DFT results

BaMo2O8V in P-3m1, no. 164
functional: r2SCAN+U
B0: 62 GPa

Au12Cu3V in P4/mmm, no. 123
functional: r2SCAN
vanadium electric field gradient (Vzz): 2.28 ×10²¹ V/m²
EFG asymmetry parameter η at the V site: 0.00
size of the V NMR quadrupolar coupling CQ: 2.87 MHz
position of the highest-frequency peak in the vanadium NQR spectrum: 0.615 MHz